## cubic AgNi4Se8 [F-43m, #216]
DFT-HSE06 results
atomic volume: 20.2 A^3/atom

## orthorhombic In2Te [Fmm2, #42]
DFT-HSE06 results
D(E) averaged from about 0.2 eV below to about 0.2 eV above E_F: 0.241 states/eV per atom
average v_F: 7.756 10⁵ m/s